Simulation summary

DD-PBE0 on HSE06 geometries predicts that the point defect Os$_\text{Si}$ in 4H-silicon carbide (4H polytype, charge +1, spin 1/2, on the quasi-cubic site of Si, about Cs symmetry, nucleus: Si with 4 C at 1.87 to 1.90 Å, 3.14 Å from the atom with the most spin, mean of 2 alike) (remark: the isotropic part lacks core polarization) has a ²⁹Si isotropic hyperfine coupling constant of -24.9 MHz and an anisotropic part b of the silicon-29 hyperfine interaction (where A∥ = a + 2b) of -3.45 MHz.
HSE06 hybrid DFT gives the (Ge$_\text{Si}$ + Te$_\text{Si}$) complex in Si (silicon) (charge +1, spin 1/2, about C3v symmetry, nucleus: Si with 4 Si at 2.35 to 2.36 Å, 5.73 Å from the atom with the most spin, mean of 3 alike) (remark: probably depends on the cell's size; sensitive to the k-mesh; the isotropic part lacks core polarization) a ²⁹Si isotropic hyperfine coupling constant of -18.1 MHz and an anisotropic part b of the silicon-29 hyperfine interaction (where A∥ = a + 2b) of -0.29 MHz.